Simulation summary

When monoclinic Ir2 K2 Se3 Te1 (#8) is calculated with r2SCAN, the mean distance from Te to its 3 nearest neighbours is 2.636 Å and the mean distance from Se to its 3 nearest neighbours is 2.564 Å.

When monoclinic Hf2 S1 Se4 Te3 Zr2 (#8) is calculated with r2SCAN+D3(BJ), the mean distance from Te to its 3 nearest neighbours is 2.897 Å and the mean distance from S to its 3 nearest neighbours is 2.551 Å.

We ran r2SCAN+D3(BJ) on monoclinic S4 Sn2 Te2 Ti1 (#12) and found that its mean distance from Te to its 3 nearest neighbours is 2.817 Å.

When WHfTe4 (Cm) is calculated with r2SCAN+rVV10, the mean distance from Te to its 3 nearest neighbours is 2.824 Å.

We ran r2SCAN+D3(BJ) on monoclinic ordered InTe0.5Se0.5 (#10) and found that its mean distance from Te to its 3 nearest neighbours is 2.832 Å and its mean distance from Se to its 3 nearest neighbours is 2.666 Å.

We ran HSE06+D3 on Bi4STe4Se (Cm) and found that its mean distance from Te to its 3 nearest neighbours is 3.071 Å and its mean distance from Se to its 3 nearest neighbours is 3.081 Å.

We ran r2SCAN+D3(BJ) on monoclinic ordered Pd3Te0.5Se3.5 (#8) and found that its mean distance from Te to its 3 nearest neighbours is 2.639 Å and its mean distance from Se to its 3 nearest neighbours is 2.486 Å.